Simulation summary

## trigonal PdNiCuIn2 in P3m1, #156
r2SCAN meta-GGA results
density of states N(E) averaged over approximately E_F ± 0.4 eV: 0.493 states/eV per atom

## tetragonal MgCoNi2C in P4/mmm, #123
HSE06 hybrid DFT results
density of states N(E) averaged over approximately E_F ± 0.4 eV: 0.348 states/eV per atom

## orthorhombic SrMgCu10 in Pmmm, #47
HISS results
density of states N(E) averaged over approximately E_F ± 0.4 eV: 0.256 states/eV per atom

## Ta3Ni in Pm-3n, Sc substituting for Ta, 1 in 24
r2SCAN meta-GGA results
density of states N(E) averaged over approximately E_F ± 0.4 eV: 0.850 states/eV per atom